DFT results

RbNbBr$_6$ (space group F$\bar{4}$3m) was studied in r2SCAN+rVV10, where its volume per atom equals 35.3 Å³ per atom.

Within DFT (r2SCAN), Fe$_3$Rh$_4$Ir$_2$ (space group C2/m) is found to have a volume per atom of 13.4 Å³ per atom.

Within r2SCAN+rVV10, Ag$_3$AlTe$_4$ (space group I$\bar{4}$2m) is found to have a volume per atom of 30.4 Å³ per atom.

Ba$_3$CrS$_5$ (space group P6$_3$/mcm) was studied in DFT (r2SCAN), where its volume per atom equals 25.0 Å³ per atom.

C$_{12}$H$_9$NO$_3$ (space group P$\bar{1}$) was studied in r2SCAN+rVV10, where its volume per atom equals 9.8 Å³ per atom.

Within DFT (r2SCAN), K$_3$Sc$_3$SnS$_8$ (space group R$\bar{3}$m) is found to have a volume per atom of 24.5 Å³ per atom.

Within r2SCAN+U, Mn2 O8 Sr3 Y1 (space group No. 38) is found to have a volume per atom of 12.8 Å³ per atom.

Within DFT (r2SCAN), CoFeS$_4$ (space group P2/m) is found to have a volume per atom of 13.9 Å³ per atom.

Zn3Al12Ge (space group P4/mmm) was studied in DFT (r2SCAN), where its volume per atom equals 15.8 Å³ per atom.

Np$_2$O$_2$Te (space group I4/mmm) was studied in DFT (r2SCAN), where its volume per atom equals 20.8 Å³ per atom.

SrZr(PO$_4$)$_2$ (space group P$\bar{1}$) was studied in DFT (r2SCAN), where its volume per atom equals 13.1 Å³ per atom.

Li2UZr2Se6 (space group C2/m) was studied in DFT (r2SCAN), where its volume per atom equals 23.6 Å³ per atom.

MoP$_2$O$_8$ (space group P2$_1$2$_1$2) was studied in r2SCAN+rVV10, where its volume per atom equals 12.4 Å³ per atom.

ScMgRh (space group I4mm) was studied in DFT (r2SCAN), where its volume per atom equals 18.4 Å³ per atom.

Within r2SCAN+U+rVV10, Fe$_2$TcBr$_8$ (space group C2/m) is found to have a volume per atom of 29.4 Å³ per atom.

ZrFe$_4$B$_2$ (space group P4$_2$/mnm) was studied in DFT (r2SCAN), where its volume per atom equals 11.0 Å³ per atom.